With r2SCAN meta-GGA, we obtain for Ta at the Σ9 symmetric tilt grain boundary with [1-10] tilt axis and (221) habit plane in fcc Rh (solute on the Rh site 0.6 Å away from the interface plane, boundary area of 0.87 nm² per solute atom) (remark: this method missed its lab check) a segregation energy from a substitutional site in bulk Rh (negative if bound) of 0.29 eV.